Calculated properties

Br substituting for At in FrAt (space group Pm-3m) (1 in 16) was studied in HSE06, where its energy of substitution equals -0.14 eV.
The point defect Se$_{As}$ (site 4 of 8) in Al3 As8 Ga2 In3 (space group Cm) (1 of 24 replaced) was studied in PBEsol (remark: doubtful), where its energy of substitution equals 0.06 eV.
trirutile ZnTa$_{2}$O$_{6}$(0 0 1) surface (slab thickness = 13.7 Å) was studied in HSE06, where its calculated minimum direct band gap equals 4.169 eV. Measurements on bulk ZnTa2O6 (Pbcn) find a band gap of 4.36 eV.
Be1 Cd4 Te5(1 0 0) surface (space group Imm2) (slab thickness = 6.7 Å) was studied in r2SCAN, where its ionisation energy equals 5.57 eV.
Co1 Ni1(0 1 0) surface (space group Pnma) (slab thickness = 7.9 Å) was studied in PBEsol, where its vacuum work function equals 5.18 eV.
As1 Ga3 In1 P3(11$\bar{2}$0) surface (space group R3m) (slab thickness = 5.9 Å) was studied in HSE06, where its calculated electronic band gap equals 1.07 eV.
Cu3 Ni2 Pt1(11$\bar{2}$0) surface (space group P$\bar{6}$m2) (slab thickness = 6.4 Å) was studied in HISS, where its mean density of states in a window of roughly ±0.2 eV centred on E$_{F}$ equals 0.241 states/eV per atom, its electron spin polarization in an energy window around E$_{F}$ equals -10.14 % and its largest local magnetic moment (spin contribution) equals 1.026 μ_B.
In1 La2 Pt2(1 0 0) surface (space group P4/mbm) (slab thickness = 11.8 Å) was studied in PET-MAD-S 1.6 (machine-learned potential), where its surface energy σ equals 1.20 J m⁻².